First-principles data

compound	symmetry	method	result
Ca6Zn2In	P-62m	r2SCAN+rVV10	width of the spectral range with hyperbolic behavior 0.00 eV; C* 4; L* colour parameter 83; CIE a* -2; CIELAB b* 3; minimum plasma energy over polarizations 1.68 eV
Sc₃GeS₂	Immm	r2SCAN+rVV10	ρ_calc 4.03 g cm⁻³; decomposition energy (negative if stable) -9 meV/atom; atomization energy per atom 5.60 eV per atom; Fermi-level density of states 0.29 per eV per atom